DFT results

compound & system & functional & remark & infrared intensity (per cell, summed over both in-plane directions) [km/mol] \\
\hline
α-cristobalite SiO$_{2}$(101) with a single-silanol density of 4.9 nm⁻² & band of the Hf-O stretch of OH bonded to Hf (mixed with the bend of OH bonded to Hf; the 2nd highest in wavenumber of 3 such; one mode per cell) at the reacting site before the step Hf-O-H* + SiH(NMe2)3 → Hf-O-SiH(NMe2)2* + HNMe2 (earlier: HfCl4 binds at O-H and loses Cl as HCl, then H2O replaces the grafted group's Cl with OH, releasing HCl (three times)), in-plane cell area of 1.6 nm² & GGA-PBEsol & not checked against measurements; less sure, as it couples to atoms that were held; rough, from few k-points & 52 \\